Calculations on Na₂BaRuF₈ [No. 10] with r²SCAN shifted to the HSE06 gap yield a calculated absorption onset relative to the band gap of 1.43 eV, an energy at which direct absorption first reaches 10 per micrometre of 6.20 eV, an absorption coefficient at 589 nm from direct transitions of 0.00 per μm and an ideal PCE at 0.5 μm absorber thickness (direct transitions only) of 0.6 %.